Simulation summary

At the r2SCAN level, an H atom (neighbours Ga at 1.58 Å (which has 4 O), Ga at 2.20 Å (4 O); nearest O at 2.39 and 2.66 Å) at an O vacancy with one H 3.5 Å away (charge -1; as H on metal; the missing O was bonded to 1 In and 2 Ga; the metals nearest to the vacant site are In at 1.5 Å, Ga at 1.7 Å, In at 2.6 Å, Ga at 2.9 Å and Ga at 3.2 Å) in amorphous mixed oxide of indium, gallium and zinc in the atomic proportions 1:2:1 (remark: such values missed their lab check, which had only other elements; a learned potential made the glass; metals trap two of the electrons, and in HSE06 such forms are almost never as stable as charge +1) shows a quadrupole coupling C_Q of ²H of 0.078 MHz and a field-gradient asymmetry η of 0.05.

At the rev-vdW-DF2 level, the transition state for diffusion of B into the Si-terminated C49-TiSi2(021) surface (axes a < c < b, 1.2 B atoms/nm², between its most stable site on the surface and that up to 2.37 Å deep) (remark: the real surface would probably be partly covered by its own adatoms; the saddle leads to a state with a displaced host atom) shows a largest displacement of a host atom of 1.02 Å and a strain energy of the host lattice of 1.14 eV.

At the PBEsol ΔSCF on r2SCAN+rVV10 geometries level, a C atom (in C6H18N3Ti; bonded to 3 H and N; one of 6 alike) of the adsorbed product of the step Ti(NMe2)4 → Ti(NMe2)3* + NMe2* on adsorbate-free Pd (111) facet (coverage 0.95 per nm²) (remark: not checked against measurements; the product may have lower forms) shows a core-level C 1s binding-energy shift (relative to C bonded to 3 H and N in gaseous Ti(NMe2)4, a mean over 8 such atoms, after adding the adsorbate-free surface's work function) of -0.22 eV.

According to HSE06 + transition-state theory with r2SCAN prefactors, oxygen vacancy (V_O) in amorphous indium gallium zinc oxide with In:Ga:Zn = 5:1:3 (168-atom sample no. 2) (remark: a learned potential made the glass; not checked against measurements; corrected for the glass's own relaxation) has a log10 of the defect's diffusivity in cm²/s (charge +2, at 100 °C) of -19.0.

According to RPBE ΔSCF on r2SCAN+rVV10 geometries, a Cl atom (in Cl4W; bonded to W, and to 2 Cu of the surface) of the adsorbed product of the step WCl5 → WCl4* + Cl* on adsorbate-free Cu (111) facet (coverage 1.14 per nm²) (remark: its lab check passed, but had no case like this; may be in another magnetic state; the product may have lower forms) has a core-level Cl 2p3/2 binding energy (from the Fermi level, calibrated to one measured line) of 198.47 eV.

According to binary-encounter-Bethe (BEB) theory on Hartree-Fock orbitals with an ωB97M-V threshold, gaseous MnCp(CO)(NH3) (name: ammine(carbonyl)(cyclopentadienyl)manganese) (remark: not checked against measurements; a ground state's spin is unsure) has a peak total electron-impact ionization cross section of 20.4 Å² and an electron energy at the peak of the ionization cross section of 81 eV.

According to PBE0-D3(BJ)/SMD//B3LYP-D4, aqueous-phase scission of the germanium–oxygen bond in Ge(OH)3-OGe(OH)3 (a molecular model for GeO2) by HF (6 further explicit waters, etchant at 1 mol/L, associative path) (remark: this method missed its lab check) has a Gibbs energy barrier at 25 °C (largest rise from the reactants or any minimum reached first) of 18.9 kJ/mol and a log10 of the Eyring rate per bond in s⁻¹ (25 °C, 1 mol/L of etchant) of 9.5.

According to rev-vdW-DF2, TiCpCl3 adsorbed on Al-terminated Al3Ti(110) precovered with 8.6 Cl per nm² (1.4 nm² cell) (remark: the surface itself rearranges; an adsorbed state may be short-lived; may include a further rebuilding of the surface; the layer is metastable) has a longest Ti-C bond length within the adsorbate of 2.38 Å, a C-C bond length within the adsorbate of 1.42 Å and a longest Ti-Cl bond length within the adsorbate of 2.25 Å.